Q: What does SCAN give for cubic Cs₂SeBr₆ (Fm3̄m, no. 225) (remark: doubtful: it includes the strain energy of another functional's geometry)?
A: The formation energy from the elements is -1.23 eV atom⁻¹.

Q: What does GFN1-xTB (tight binding) give for WSSe (R3m)?
A: The V/N is 17.5 Å³ per atom.

Task: estimate the TASK result for trigonal AlGaN₂ (aluminum gallium nitride) (P3m1, no. 156).
Answer: hole effective mass (harmonic mean over directions) 0.766 m₀

Q: What does PBEsol give for trigonal InAl₇N₈ (indium aluminum nitride) (P3m1, no. 156) (+2% biaxial (101̄0) strain at constant perpendicular cell length)?
A: The ⟨dNN⟩ is 1.932 angstrom, the shortest In–X distance (X in the first shell) is 2.076 angstrom and the largest In–ligand distance in the first coordination shell is 2.232 angstrom.

Q: What does PBE give for an atomically thin sheet of AlB₃N₂P₂?
A: The EA is 3.63 eV.

Task: estimate the PW91 result for hexagonal Co₃Ti₃GeSi₂ (P6̄, no. 174).
Answer: V/N 13.3 Å³ per atom

Task: estimate the r2SCAN result for orthorhombic Nb-Mo compound NbMo (Cmmm, no. 65).
Answer: N(E) within ~0.2 eV of EF 0.653 states/eV per atom

Q: What does PBEsol give for Al3Ni2 (R-3m) (+3% biaxial strain in the (11-20) plane)?
A: The N(E) within ~0.2 eV of EF is 0.649 states/eV per atom, the E_strained − E_unstrained is 14.12 meV per atom and the direction-averaged in-plane stress σip (positive for tension) is 5.214 GPa.

Q: What does CHGNet 0.3.0 (machine-learned potential) give for CsScMo2O8 (P-3m1) (+0.5% uniaxial strain along [1-100])?
A: The E_strained − E_unstrained is 0.081 meV per atom and the σ (uniaxial, tension positive) is 0.228 GPa.

Q: What does WC give for FeIrMn2 (Fm-3m)?
A: The N(E) within ~0.2 eV of EF is 0.919 states/eV per atom, the average band velocity magnitude at EF is 3.079 10⁵ m/s, the spin polarization near the Fermi level is 81.57 % and the maximum local spin moment is 2.691 Bohr magnetons.

Q: What does PBE give for orthorhombic AuSbSSe (Amm2, no. 38) (at a pressure of 0.5 GPa)?
A: The V/N is 22.4 Å³ per atom.

Q: What does PBE+D3(BJ) give for trigonal WNbS₂Se₂ (P3m1, no. 156)?
A: The N(E) within ~0.2 eV of EF is 0.461 states/eV per atom.